Calculated properties

* monolayer of NbOI2-structured NbOClI with its Cl above and its I below, geometry optimization started from a polar phase: r²SCAN+rVV10 (remark: not checked against measurements) distance between the top and bottom atomic planes 4.24 angstrom, in-plane 2D polarization 123 pC/m, electrostatic potential difference (top vacuum minus bottom vacuum) -1.042 V, effective charge per metal atom averaged over the polar displacement 9.8 e
* α-In2Se3-type monolayer of Al2S2Se (S-Al-S-Al-Se from the bottom), relaxed from a polar start, tetrahedral metal below and octahedral metal above: r²SCAN+rVV10 (remark: not checked against measurements) distance between the top and bottom atomic planes 5.89 angstrom, middle anion height relative to the mean metal height, up positive 0.336 angstrom, out-of-plane 2D polarization (positive upward) -19.27 pC/m, electrostatic potential difference (top vacuum minus bottom vacuum) -2.176 V
* monolayer of NbOI2-structured TaOClBr with its Cl above and its Br below, geometry optimization started from a polar phase: r²SCAN+rVV10 (remark: not checked against measurements; it has no polar well) distance between the top and bottom atomic planes 4.08 angstrom, electrostatic potential difference (top vacuum minus bottom vacuum) -0.435 V